InAl2As3 (space group I-4m2), (100) surface, 8.2 Å film
functional: PBEsol
mean nearest-neighbour distance: 2.477 Å
slab thickness between the outermost nuclei: 6.766 Å
min. internuclear distance: 2.428 Å

AlScGaN3 (space group I4mm), (110) surface, 8.6 Å film
functional: HSE03
VBM depth below vacuum: 4.63 eV

Cs2O (cesium monoxide) (space group R-3m), (11-20) slab, 8.5 Å film
functional: PBE
VBM depth below vacuum: 2.04 eV

LaY3Ge2I4 (space group Pm)
functional: PBEsol0
remark: doubtful: it includes the strain energy of another functional's geometry
enthalpy of mixing ΔH_mix from the R-3m end members La2GeI2 and Y2GeI2: 8.078 meV per atom

t-hafnium dioxide(100) surface, 7.2 Å film
functional: r2SCAN
electron affinity (EA): 1.89 eV
measured: HfO2 (phase not stated): electron affinity 2.7 eV

ScSbTe3 (space group P2/m), sheet, 2 layers
functional: PBE+D3(BJ)
energy of cleavage: 0.42 J/m2

C54-titanium disilicide(001) surface, 10.6 Å film
functional: PBEsol
vacuum work function: 3.79 eV
measured: TiSi2 (Fddd): work function 4 eV

SiC (space group R-3m), (11-20) surface, 6.1 Å film
functional: LDA
specific surface energy: 2.74 J/m2
measured: SiC (phase not stated): mean surface energy 2.8 J/m² (ceramic)

ordered In0.5Ga0.5S0.75Se0.25 (space group Pm)
functional: PBEsol
K0: 36 GPa

ordered Si0.5Ge0.5 (space group Fm-3m)
functional: PET-OMAD-S (machine-learned potential)
K0: 89 GPa

Cs2ReCl6 (cesium hexachlororhenate(IV)) (space group Fm-3m)
functional: r2SCAN
cell parameter a: 10.35 Å
measured: a = 10.26 Å (K2PtCl6 type)

1T-platinum(IV) selenide, sheet, 3 layers
functional: PBE
vacuum work function: 4.58 eV

rock-salt LuBi (space group Fm-3m), (001) surface, 18.4 Å film
functional: r2SCAN
specific surface energy: 0.54 J/m2

ordered Sn0.5Ge0.5Se2, sheet
functional: PBE
VBM depth below vacuum: 5.70 eV

GaAl2Sb3 (space group P3m1), (11-20) surface, 8.7 Å film
functional: LDA
electron affinity (EA): 4.25 eV

monoclinic AlGaO3(100) surface, 5.8 Å film
functional: PBEsol
specific surface energy: 0.72 J/m2

ordered Sn0.5Ge0.25Si0.25(11-20) surface (space group R3m), 6.4 Å film, hydrogen-capped
functional: optB86b-vdW
remark: doubtful: it includes the strain energy of another functional's geometry
E_surf with the bulk solid and H2 molecules as reference states: 0.517 J/m2

WSSe (space group R3m), sheet, 1 layer
functional: r²SCAN+rVV10
remark: doubtful
VBM depth below vacuum: 5.27 eV

Si2CGe(11-20) surface (space group R3m), 8.4 Å film
functional: LDA
vacuum work function: 4.55 eV

AgPTe3 (space group C2/m)
functional: PET-OMat-S (machine-learned potential)
volume: 29.7 Å³/atom

strontium scandium vanadium oxide Sr2ScVO6 (space group I4/m)
functional: PBE
K0: 152 GPa

ordered Hf0.5ZrTi0.5N(010) surface (space group Amm2), 3.8 Å film
functional: vdW-DF-C09
vacuum work function: 2.99 eV

ordered Ge0.25Si0.75 (space group P3m1), neutral missing Si atom (site 2 of 9), 48-atom cell, Si-rich
functional: PET-OMat-S (machine-learned potential)
formation energy E_f: 2.59 eV

GaSb (gallium(III) antimonide), (11-20) film, about 8 Å thick, with As for the outermost Sb
functional: PBE+D4
electron affinity (EA): 3.64 eV